DFT results

PBEsol run on Zn3Pb (Pm-3m) finished: S-wave velocity of the polycrystalline material = 0.827 km/s, θ_D from the mean sound velocity = 105.4 K
PBE+D4 run on ordered Al0.75In0.25P (P-43m) finished: S-wave velocity of the polycrystalline material = 3.695 km/s, θ_D from the mean sound velocity = 441.5 K
PET-OMat-S (machine-learned potential) run on Mg2Si2AsP3 (C2) finished: S-wave velocity of the polycrystalline material = 3.477 km/s, θ_D from the mean sound velocity = 413.4 K
PET-MAD-S 1.6 (machine-learned potential) run on Sc2AlGaN4 (scandium aluminum gallium nitride) (Cm) finished: S-wave velocity of the polycrystalline material = 5.381 km/s, θ_D from the mean sound velocity = 819.0 K
PBE run on zinc metatitanate (ZnTiO3) (Pna21) finished: S-wave velocity of the polycrystalline material = 3.300 km/s, θ_D from the mean sound velocity = 493.5 K
EAM (force field) run on Ni-Cu-Ag compound NiCuAg (Cmcm) finished: S-wave velocity of the polycrystalline material = 1.730 km/s, θ_D from the mean sound velocity = 242.9 K
PBE run on ZrIn3N4 (zirconium indium nitride) (Pm-3m) finished: S-wave velocity of the polycrystalline material = 2.889 km/s, θ_D from the mean sound velocity = 408.1 K
PET-OMat-S (machine-learned potential) run on ordered Ta0.75Nb0.25W (Pmmm) finished: S-wave velocity of the polycrystalline material = 2.054 km/s, θ_D from the mean sound velocity = 267.2 K